Simulation summary

r2SCAN meta-GGA gives Na1 O15 V6 in Cm a largest spin moment on one atom of 0.470 μB.

r2SCAN meta-GGA predicts that Ag2 F7 Mn1 V1 in Imma has a largest spin moment on one atom of 4.600 μB.